Simulation summary

| crystal | space group | case | method | remark | result |
|---|---|---|---|---|---|
| TiSiO4 | P2 | +3% shear strain between [100] and [001] | WC | doubtful | effective mass of electrons 4.73 m_e |
| GeSiC2 | P-6m2 | - | PBE0@PBE | - | calculated lowest direct bandgap 2.970 eV |
| B1 AgCl | - | +1% biaxial strain in the (001) plane | PBEsol | - | directionally averaged hole effective mass (harmonic mean) 0.589 m_e |
| w-BN | P63mc | -2% uniaxial strain along [11-20] | PBE+D3 | - | strain-induced change in total energy 7.059 meV per atom; uniaxial stress (tension positive) -19.40 GPa |
| YAl3O6 | C2/m | - | LDA | doubtful: it includes the strain energy of another functional's geometry | formation energy -3.45 eV atom⁻¹ |
| CeLaTe6 | - | sheet, -0.5% biaxial strain in its plane | r2SCAN | doubtful | net spin moment 0.10 μ_B/atom |
| W2MoGeSi5 | Cm | - | SevenNet-l3i5 (machine-learned potential) | - | Hill-averaged shear modulus GH 94.04 GPa; isotropic Young's modulus in the Voigt–Reuss–Hill (VRH) scheme 245.7 GPa |
| In4Al2P3Sb3 | Cm | - | PBEsol | - | theoretical density 4.830 g/cm^3; mean nearest-neighbour distance 2.563 Å; unit-cell edge length a 18.65 Å; b lattice parameter 4.309 Å; c 8.538 Å; lattice parameter β (conventional cell) 103.2 deg |
| Mg3ZnO4 | P4/mmm | - | PBE+D3 | - | calculated energy gap 2.62 eV |
| SbVS4 | - | 2D form | PBE | - | mean nearest-neighbour distance 2.419 Å; thickness t measured between outermost atomic centres 2.855 Å; unit-cell edge length a 3.505 Å; b lattice parameter 6.345 Å; mean distance d_avg of the 3 nearest atoms from the S site 2.500 Å |
| CuAl3 | C2/m | +2.4% uniaxial strain along [100], other dimensions held | r2SCAN | - | density of states within about 0.2 eV of the Fermi energy 0.341 states/eV per atom |
| HfZrO4 | P-4m2 | +1.5% biaxial strain in the (001) plane | GW (G₀W₀@PBE) | - | calculated lowest direct bandgap 5.690 eV |